crystal  symmetry  system  functional  lowest zone-center optical phonon frequency (negative if imaginary) [cm^-1]
CrTi3C2N2  P-6m2, no. 187  -  MACE-MPA-0 (machine-learned potential)  94.48
ScRh2PtB  P4/mmm, no. 123  -  PET-OMat-S (machine-learned potential)  85.24
TiGaBr6  R-3  -  PBEsol  52.33
IrCo3CuAl3  P4mm  -  MACE-MPA-0 (machine-learned potential)  85.16
C22H18O2  P-1, no. 2  at 0.5 GPa  rVV10  45.74
BaSrPt2Zn3  Cm, no. 8  -  PET-OMat-S (machine-learned potential)  50.88
Ca2LaBiO6  R-3  -  MACE-MPA-0+D3(BJ) (machine-learned potential)  120.7
Ag2RuBr6  R-3  -  rev-vdW-DF2  30.03